DFT results

Crystal, Symmetry, System, Method, Calculated band gap [eV]
silver tin bismuth telluride AgSnBi2Te4, P2/m, at 2 GPa, MS1, 0.00